Cu5Sn3 (P-6m2) | r2SCAN | density of states within about 0.2 eV of the Fermi level: 0.289 states/eV per atom
Sb3Ga2P3As2 (R3m) | PBEsol | density of states within about 0.2 eV of the Fermi level: 0.240 states/eV per atom
fluorite-type CoSi2 (Fm-3m), +2.4% uniaxial strain along [111], other dimensions held | PBE | density of states within about 0.2 eV of the Fermi level: 0.349 states/eV per atom | mean Fermi velocity: 7.359 10⁵ m/s
Ni3Cu5 (P2/m) | revPBE (remark: doubtful) | density of states within about 0.2 eV of the Fermi level: 0.915 states/eV per atom
Ta3Zr2NbN3 (Cm), +1.5% biaxial strain in the (001) plane | LDA | density of states within about 0.2 eV of the Fermi level: 0.354 states/eV per atom
Ti2WSi2Ge4 (C2), +0.8% uniaxial strain along [010] | optB88-vdW | density of states within about 0.2 eV of the Fermi level: 0.308 states/eV per atom
NbOS (Pmn21) | PBEsol | density of states within about 0.2 eV of the Fermi level: 0.501 states/eV per atom
Mn4Te3Se (Pm-3m), lattice fixed to that of Ca4Te3Se | PBEsol | density of states within about 0.2 eV of the Fermi level: 0.230 states/eV per atom | spin polarisation near the Fermi level: 59.26 % | largest spin moment on one atom: 4.352 μB
A15 Mo3Ga | LAK | density of states within about 0.2 eV of the Fermi level: 0.464 states/eV per atom
ZnAl (R-3m) | LDA | density of states within about 0.2 eV of the Fermi level: 0.294 states/eV per atom | mean Fermi velocity: 14.54 10⁵ m/s
WTiSe3Te, 2D form | PBEsol | density of states within about 0.2 eV of the Fermi level: 0.565 states/eV per atom
Na2LiBiO4 (P-6m2) | revPBE (remark: doubtful) | density of states within about 0.2 eV of the Fermi level: 0.459 states/eV per atom